DFT results

Within DFT-r2SCAN, ErThRh2Ga4 (space group Amm2) (remark: 4f moments left out) is found to have a net spin moment of 0.0 μB per atom. MnNiP (space group Pnma) was studied in DFT-r2SCAN, where its net spin moment equals 0.0 μB per atom. Ga-doped (10^19.5 cm⁻³) GeSi with x_Si = 30% and a growth temperature of 900 °C was studied in HSE (25% exact exchange in Si, 33% in Ge) defect energies with mass action (remark: in holes, at the solubility limit), where its doping limit in cm⁻³ (log10) equals 20.51. AcAl11N2O17Si (space group Cmc21) was studied in DFT-HSE06, where its calculated band gap Eg equals 6.4 eV.